Within PBEsol, Co3 Pt1 S2 Si1 in R-3m (at 20 GPa) is found to have a change in volume of -10.49 %.

Within vdW-DF-cx, Hf1 S1 Se1 in P2/m is found to have a volume of 23.0 Å³/atom.

Within HSE06@PBE, a 2D form of ordered In0.5Ga0.5S is found to have a calculated band gap of 2.57 eV.

B1 hafnium carbide (at 5 GPa) was studied in PBEsol, where its density of states within about 0.2 eV of the Fermi level equals 0.143 states/eV per atom, its Drude plasma energy (mean over directions) equals 3.545 eV and its resistivity times mean free path, ρλ (mean over directions) equals 27.05 10⁻¹⁶ Ω m².

Within PBEsol, ordered Ga0.8Al0.2P0.4As0.6 in R3m (-1% biaxial strain in the (0001) plane) is found to have a calculated band gap of 0.98 eV.

bct Sn in I4/mmm was studied in RPBE, where its density of states within about 0.4 eV of the Fermi level equals 0.540 states/eV per atom.

Within PET-OMAD-S+D3(BJ) (machine-learned potential), ZnSnN2 in R-3m (on the lattice of ZnGeN2) (remark: without LO-TO splitting) is found to have a highest zone-center phonon of 693 cm-1.

B4 Ga1 P5 in Cm was studied in PET-OMAD-S (machine-learned potential), where its shear modulus (Hill average) equals 102.0 GPa, its Young's modulus (Hill average) equals 246.7 GPa, its Poisson's ratio (Hill average) equals 0.209, its Vickers hardness (empirical estimate) equals 15.41 GPa, its longitudinal speed of sound in a polycrystal equals 8.977 km/s and its transverse speed of sound in a polycrystal equals 5.446 km/s.

Within PBEsol, ordered Ca0.2Sr0.8 in R-3m is found to have a formation energy of 0.01 eV/atom.

Within PBE, Al2 N1 P1 in R3m (+0.75% biaxial strain in the (0001) plane) is found to have a strain normal to the (0001) plane of -0.312 %.

Au1 In1 Sn3 in Cc (+1% biaxial strain in the (100) plane, other dimensions held) was studied in PBE (remark: doubtful), where its energy relative to the unstrained cell equals 1.631 meV/atom.

Within r2SCAN, ordered Si1.5Ge0.5C in Imm2 (-1% biaxial strain in the (001) plane) is found to have a volume of 13.0 Å³/atom.

Within LAK, MgAuN in F-43m is found to have a density of states within about 0.2 eV of the Fermi level of 0.227 states/eV per atom and a mean Fermi velocity of 2.908 10⁵ m/s.

Within r2SCAN, tellurium-I (+3.6% uniaxial strain along [0001]) is found to have an energy relative to the unstrained cell of 5.962 meV/atom and a uniaxial stress, positive in tension of 1.544 GPa.

Within RPBE, cubic BaTiO3 in Pm-3m is found to have an electron effective mass of 0.64 m_e. In experiments on BaTiO3 (phase not stated), the electron mass is 10 m_e (smallest effective mass, slightly oxygen-deficient).

Within PBE+D4, Hg2 Se1 Te6 Zn5 in Imm2 (remark: doubtful: it includes the strain energy of another functional's geometry) is found to have a formation energy of -0.33 eV/atom.

ordered Mg0.375Zn0.625Te in Pmm2 (Pmm2 order with 58% unlike pairs) was studied in PET-MAD-S 1.6 (machine-learned potential), where its formation energy equals -0.77 eV/atom.

B2 TiRu in Pm-3m was studied in PW91, where its density of states within about 0.2 eV of the Fermi level equals 0.277 states/eV per atom and its mean Fermi velocity equals 6.331 10⁵ m/s.

Within GFN1-xTB (tight binding), Mo3WS8 in Pmm2 (remark: doubtful: it relaxed to a cell whose proportions differ from the given one's by over 8%) is found to have an electron effective mass of 0.83 m_e.

Within PET-OMat-S (machine-learned potential), In1 Mg10 Pb1 in P-62m is found to have a bulk modulus of 34 GPa.

In2BSb3 in Imm2 (+2.4% uniaxial strain along [001], other dimensions held) was studied in r2SCAN+D4, where its density of states within about 0.2 eV of the Fermi level equals 0.046 states/eV per atom.

Within LDA, S2 Se2 Sn1 W1 in P3m1 (remark: doubtful: it includes the strain energy of another functional's geometry) is found to have a formation energy of -0.35 eV/atom.

ordered CaHf0.5Zr0.5S3 in R3 (at 8 GPa) was studied in PBE, where its change in volume equals -9.197 %.

MnZn in Pm-3m was studied in RPBE (remark: not the ground state; without LO-TO splitting), where its highest zone-center phonon equals 216 cm-1.